| Formula | Case | Functional | Remark | Result |
|---|---|---|---|---|
| hydroxylated α-Al2O3(0001), with 15.3 bridging OH per nm² | band of the O-H stretch of OH bonded to two Al (the lower in wavenumber of 2 such; one mode per cell) at the reacting site before the step O-H* + Ru(EtCp)2 → O-Ru(EtCp)* + EtCpH, 1.4 nm² cell | rev-vdW-DF2 | not checked against measurements | infrared intensity (per cell, field normal to the surface) 6.3 km/mol |
| Q³ α-cristobalite SiO<sub>2</sub>(101) surface (4.9 SiOH nm⁻²) | band of the rock of CH3 bonded to Si (mixed with the antisymmetric Si-C stretch of CH3 bonded to Si; the 2nd highest in wavenumber of 3 such; 2 modes per cell) at the reacting site before the step O-SiMe3* + SiCl4 → O-SiCl3* + SiMe3Cl (earlier: SiMe3(NMe2) binds at O-H and loses NMe2 as HNMe2), supercell cross-section 1.6 nm² | HSE06-D3(BJ) | not checked against measurements | infrared intensity (per cell, field normal to the surface) 0.1 km/mol |
| bare Ru(0001) | band of the symmetric C-H stretch of CH3 bonded to O (one mode per cell) at the reacting site before the step OMe* → O* + CH3* (earlier: OMe is adsorbed alone), 1.0 nm² cell | PBEsol | not checked against measurements | infrared intensity (per cell, field normal to the surface) 18 km/mol |
| bare amorphous InGaZnO<sub>4</sub> | band of the rock of CH3 bonded to Al (the higher in wavenumber of 2 such; one mode per cell) at the reacting site after the step AlMe2* → AlMe* + Me* (earlier: AlMe3 monomer dissociates at its bond to Me), supercell cross-section 1.2 nm² | PBEsol | not checked against measurements; one small patch, and a learned potential made the glass; the product may have lower forms; rough, from few k-points | infrared intensity (per cell, summed over both in-plane directions) 19 km/mol |
| clean Si<sub>0.75</sub>Ge<sub>0.25</sub>(001) (2 × 1) | band of the Si-H stretch of SiH bonded to three Si (one mode per cell) at the reacting site after the step PH3(g) → PH2* + H* (at the two atoms of one dimer (bare Si and bare Si)), supercell cross-section 2.4 nm² | PBEsol | not checked against measurements; the product may have lower forms; rough, from few k-points | infrared intensity (per cell, summed over both in-plane directions) 17 km/mol |
| bare (110) surface of GaAs | band of the rock of CH3 bonded to Si (the highest in wavenumber of 3 such; 3 modes per cell) at the reacting site after the step SiMe3(NMe2) → SiMe3* + NMe2*, supercell cross-section 1.4 nm² | PBEsol | not checked against measurements; the product may have lower forms; rough, from few k-points | infrared intensity (per cell, summed over both in-plane directions) 410 km/mol |
| Si(110) slab with H atoms on the remaining surface sites | band of the Si-Cl stretch of Cl bonded to Si (one mode per cell) at the reacting site after the step GeCl4(g) → GeCl3* + Cl* (at two bonded surface atoms (bare Si and bare Si)), supercell cross-section 1.3 nm² | PBEsol | not checked against measurements; the product may have lower forms; rough, from few k-points | infrared intensity (per cell, summed over both in-plane directions) 45 km/mol |
| hydroxylated m-ZrO<sub>2</sub>(001) (7.5 μ-OH per nm²) | band of the O-H stretch of hydrogen-bonded OH bonded to two Zr (4 modes per cell), supercell cross-section 1.1 nm² | r2SCAN+rVV10 | not checked against measurements | infrared intensity (per cell, field normal to the surface) 18 km/mol |